cubic CaO (calcium oxide) (space group Fm-3m), under uniaxial tension along [111], all other stress components relaxed
functional: DFT-r2SCAN
remark: this method missed its lab check; in r2SCAN an instability sets in before the peak
ideal tensile strength σ_ideal at the first Cauchy stress maximum: 55.7 GPa
ideal strength normalized by Young's modulus: 0.287

Pb substituting for Cu at the Σ9 (221)[1-10] symmetric tilt grain boundary in fcc Cu, uniaxial tensile strain along the GB normal at 0 K with fixed transverse dimensions, one lead atom per 0.39 nm² of GB, bicrystal of 80 sites, 5.1 Å wide at its narrowest, 12 Å between GBs
functional: DFT-PBEsol
remark: not checked against measurements; a rearranged structure's, as it gave way in part first, so it may depend much on the loading steps; usually a few % past an instability
theoretical tensile strength (peak normal stress): 14.8 GPa

W (space group Im-3m), periodically ordered alloy containing 1 Zn_W per 16 W lattice sites, charge-neutral W15Zn cell with Pm-3m symmetry, uniaxial tensile loading along [100], all other stress components relaxed to zero
functional: RPBE
remark: not checked against measurements; earlier instabilities weren't tested
ideal tensile strength σ_ideal at the first Cauchy stress maximum: 21.8 GPa
engineering strain corresponding to the ideal tensile strength: 12.5 %
relative change in theoretical tensile strength σ_th vs. the pure host: -20.4 %

cubic VN (vanadium nitride) (space group Fm-3m), under uniaxial tension along [110], all other stress components relaxed
functional: DFT-r2SCAN
remark: this method missed its lab check; in r2SCAN the structure is unstable, or nearly so, even before it's strained; earlier instabilities weren't tested
ideal tensile strength σ_ideal at the first Cauchy stress maximum: 57.5 GPa
ideal strength normalized by Young's modulus: 0.136

NiAl3 (space group Pnma), cementite-type structure, axes c < a < b, in tension along [010], other stresses relaxed
functional: RPBE
remark: the same calculation in r2SCAN missed its lab check; in r2SCAN an instability sets in before the peak
ideal tensile strength σ_ideal at the first Cauchy stress maximum: 12.4 GPa

cubic AlN (aluminum nitride) (space group F-43m), under uniaxial tension along [100], all other stress components relaxed
functional: DFT-r2SCAN
remark: this method missed its lab check; in r2SCAN an instability sets in before the peak
ideal tensile strength σ_ideal at the first Cauchy stress maximum: 98.5 GPa
ideal strength normalized by Young's modulus: 0.497

WC (space group P-6m2), WC-type structure, in tension along [2-1-13], other stresses relaxed
functional: DFT-r2SCAN
remark: this method missed its lab check; in r2SCAN an instability sets in before the peak
ideal tensile strength σ_ideal at the first Cauchy stress maximum: 60.3 GPa
ideal strength normalized by Young's modulus: 0.082

hexagonal Ge (space group P6_3/mmc), hexagonal-diamond structure, in tension along [0001], other stresses relaxed
functional: HSE06 on r2SCAN geometries
remark: the same calculation in r2SCAN missed its lab check
tensile σ_ideal (estimated at r2SCAN ε_peak): 15.3 GPa

GaAs (space group F-43m), ordered alloy with Sb on 1 of 8 As sites, neutral Ga8As7Sb cell of symmetry F-43m, in tension along [111], other stresses relaxed
functional: RPBE
remark: not checked against measurements; earlier instabilities weren't tested
ideal tensile strength σ_ideal at the first Cauchy stress maximum: 8.88 GPa
engineering strain corresponding to the ideal tensile strength: 13.8 %
relative change in theoretical tensile strength σ_th vs. the pure host: -7.2 %

hexagonal ZnO (zinc oxide) (space group P6_3mc), WZ phase, relaxed [0001] tensile test, constant P = −2 GPa, σ and ε referenced to the hydrostatic state
functional: DFT-r2SCAN
remark: not checked against measurements
ideal tensile strength σ_ideal at the first Cauchy stress maximum: 24.7 GPa
engineering strain corresponding to the ideal tensile strength: 15 %

cubic ZrN (zirconium nitride) (space group Fm-3m), under uniaxial tension along [110], all other stress components relaxed
functional: DFT-PBEsol
remark: the same calculation in r2SCAN missed its lab check; in r2SCAN an instability sets in before the peak
ideal tensile strength σ_ideal at the first Cauchy stress maximum: 49.4 GPa

Ag (space group Fm-3m), in tension along [111], other stresses relaxed
functional: DFT-PBEsol
remark: the same calculation in r2SCAN missed its lab check; in r2SCAN an instability sets in before the peak
ideal tensile strength σ_ideal at the first Cauchy stress maximum: 14.8 GPa